{"formula": "Co₄Ni₂Al₃In₃", "sg": "No. 139", "xc": "HSE06", "theoretical E_gap [eV]": 0.00}